Simulation summary

layer of NH3 adsorbed on the silicon-terminated (210) face of HfSi (indexed with b < c < a), lateral cell area: 1.07 nm²
functional: rev-vdW-DF2
remark: not checked against measurements
average adsorption energy per adsorbate at a coverage of 0.9 nm⁻² (negative if bound): -1.31 eV
average adsorption energy per adsorbate at a coverage of 1.9 nm⁻² (negative if bound): -1.25 eV
average adsorption energy per adsorbate at a coverage of 2.8 nm⁻² (negative if bound): -1.18 eV
average adsorption energy per adsorbate at a coverage of 3.7 nm⁻² (negative if bound): -1.14 eV
average adsorption energy per adsorbate at a coverage of 4.7 nm⁻² (negative if bound): -0.98 eV
average adsorption energy per adsorbate at a coverage of 5.6 nm⁻² (negative if bound): -0.88 eV

initially bare bixbyite In2O3(111), after adsorbing 3.4 HBr per nm², 1.78 nm² cell
functional: r2SCAN+rVV10
remark: from a provisional projection
average O-In back-bond ICOHP before surface modification (bonds that stay intact, surface O that receives 1 added H): -4.17 eV
back-bond strength as mean ICOHP after modification, intact O–In bonds of surface O bonded to 1 added H: -2.80 eV

the product complex of the gas-phase abstraction WO2Cl2 + H → WO2Cl + HCl, doublet
functional: PW6B95-D3(BJ)//ωB97X-D3(BJ)
remark: not checked against measurements; strong spin-orbit coupling is left out
relative enthalpy ΔH at 298 K (isolated reactants taken as zero): -14.3 kJ/mol

SiO2 on Si0.5Ge0.5(001) strained to Si, Si dangling bond (backed by two Si and one Ge, a model of the Pb1 centre) near the interface, 1.0 Å into the Si0.5Ge0.5 from interface 1, total charge +1, reaction: Si-H + H in a bond of the channel → bare Si + H2
functional: HSE06
remark: one path at one site in one model; this method missed its lab check
activation energy of the reverse reaction: 0.70 eV

isolated Si⁰–La⁰ atom pair, most stable electronic state found, plus sign indicates excess positive charge on the La side
functional: scalar-relativistic r2SCAN
dipole moment at a separation of 2 Å: 4.69 D
dipole moment at a separation of 2.2 Å: 5.76 D

cyclo[C(CH2CH3)(O)CHCHCHCH]* + O* → cyclo[C(CH2CH3)(O)CHCCHCH]* + OH* on Ir(211)
functional: r2SCAN+rVV10//rev-vdW-DF2
remark: the same calculation in rev-vdW-DF2 missed its lab check
activation energy relative to the separately adsorbed reactants: 2.20 eV

bare W(110), N atom (in C5H15N2Si; bonded to 2 C and Si) of reacted SiMe2(NMe2)2 (split into C5H15N2Si (on W) and CH3 (on W)), coverage 0.88 per nm²
functional: PBEsol ΔSCF on r2SCAN+rVV10 geometries
remark: its lab check passed, but had no case like this; other products may be lower
binding energy Eb of the nitrogen 1s level with respect to the Fermi energy after calibration to one experimental line: 398.42 eV

Cl substituting for Co at the Σ9 (221)[1-10] symmetric tilt grain boundary in fluorite CoSi2, Γ = 1/1.27 atoms/nm²
functional: PBEsol
remark: not checked against measurements
Δ(2γ_int) per solute atom in the Rice-Wang model, solute at its most stable site on either fracture surface (negative = embrittling): -3.82 eV

SrTiO3/SrZrO3 superlattice (perovskite structure, (110) orientation), layer thicknesses of 1 and 1 cation planes, no external stress, P21 phase, pseudocubic a ≤ b
functional: PBEsol
remark: not checked against measurements; the cell is polar, so this may be a frozen ferroelectric's response; omits the quantum motion that keeps real SrTiO3 non-polar
P_ion (formal charges): 16.2 μC/cm2

Co self-adatom on Co(0001) with 25 at.% Ge in the outermost layer
functional: RPBE
remark: not checked against measurements; the added element's arrangement is assumed
lowest hopping diffusion barrier: 0.395 eV
activation energy for adatom exchange with a surface atom: 0.918 eV

gas-phase reaction BMe2(SiCl3) → BMe2 + SiCl3
functional: ωB97M(2)//PBE0-D3(BJ)
remark: not checked against measurements
BDE at 298 K: 377.1 kJ/mol

hexagonal La2O3 in P-3m1, Mo on La's site
functional: DD-RSH-CAM
emission linewidth at 300 K for electron capture by the +3 charge state: 0.80 eV